crystal  space group  system  method  me* [m_e]
MgBrAt  C2/m  sheet, 1 layer  HSEsol  0.25